Simulation summary

Crystal  Space group  Case  Theory  Remark  ¹⁹F isotropic hfc constant [MHz]  ¹⁹F axial hyperfine parameter (A∥ − a$_{iso}$)/2 [MHz]
alpha-quartz SiO$_{2}$  -  Hf replacing Si next to F replacing O, charge 0, spin 1/2, about C1 symmetry, nucleus: F with 1 Hf at 1.99 Å and 1 Si at 2.18 Å, part of the defect, 2.18 Å from the atom with the most spin  PBEsol on HSE06 geometries  this charge is never the stable one; in a test radical the isotropic part was over 25% off the all-electron value  455  200
bixbyite In$_{2}$O$_{3}$  Ia$\bar{3}$, No. 206  Zn replacing In next to F replacing O, charge +1, spin 1/2, on the In site with 6 O at a mean 2.19 Å, about C1 symmetry, nucleus: F with 3 In at 2.18 to 2.35 Å, part of the defect, 3.65 Å from the atom with the most spin  HSE06  in a test radical the isotropic part was over 25% off the all-electron value  -5.80  -0.34
monoclinic ZrO2  P21/c  F on O's site next to Ti on Zr's site, charge 0, spin 1/2, on the O site with 3 Zr at a mean 2.09 Å, about C1 symmetry, nucleus: F with 1 Ti at 2.14 Å and 2 Zr at 2.18 to 2.28 Å, part of the defect, 2.14 Å from the atom with the most spin  r2SCAN on HSE06 geometries  in a test radical the isotropic part was over 25% off the all-electron value  4.78  10.1
HfO2  Pca21  Al on Hf's site next to F on O's site, charge +1, spin 1/2, on the O site with 3 Hf at a mean 2.10 Å, about C1 symmetry, nucleus: F with 2 Hf at 2.10 to 2.24 Å and 1 Al at 2.32 Å, part of the defect, 2.92 Å from the atom with the most spin  r2SCAN on HSE06 geometries  a lower, rearranged state exists; the electron may be partly the host's own; in a test radical the isotropic part was over 25% off the all-electron value  -8.56  1.60